Task: estimate the r²SCAN+rVV10 result for the band of the scissor of BH2 bonded to Ge and Si (one mode per cell) at the reacting site after the step B2H6(g) → BH3* + BH3(g) (at the two atoms of one dimer (bare Si and bare Ge)) on Si(001)-2×1 with adsorbed H on all spectator sites (computational cell 2.4 nm² in area) (remark: not checked against measurements; this method's intensities are noisy on Si and Ge, and weak ones by twofold or more; the product may have lower forms).
Answer: infrared intensity (per cell, field normal to the surface) 19 km/mol

Q: What does PBEsol give for the band of the rock of CH3 bonded to C (the 2nd highest in wavenumber of 4 such; 3 modes per cell) at the reacting site after the step N-H* + Hf(NEtMe)4 → N-Hf(NEtMe)3* + HNEtMe on low-cristobalite SiO₂(101) (NH₂ coverage: 4.9 nm⁻²) (computational cell 1.6 nm² in area) (remark: not checked against measurements; one of several forms of this termination; the product may have lower forms)?
A: The infrared intensity (per cell, field normal to the surface) is 1.2 km/mol.

Task: estimate the PBEsol result for the band of the N-H stretch of NH bonded to two Si (one mode per cell) at the reacting site after the step N-HfCl3* + NH3 → N-HfCl2(NH2)* + HCl (earlier: HfCl4 binds at N-H and loses Cl as HCl) on β-Si3N4(0001) with 6.0 NH2 and 6.0 NH per nm² (1.5 nm² cell) (remark: not checked against measurements; the product may have lower forms; rough, from few k-points).
Answer: infrared intensity (per cell, summed over both in-plane directions) 85 km/mol

Task: estimate the rev-vdW-DF2 result for the band of the torsion of OH bonded to Ga (the 4th highest in wavenumber of 4 such; one mode per cell) on GaN(0001) with OH and H₂O coadsorbed in a 3:1 ratio and occupying all top-layer Ga sites (computational cell 1.0 nm² in area) (remark: not checked against measurements; the slab has an unscreened polarization field).
Answer: infrared intensity (per cell, field normal to the surface) 0.9 km/mol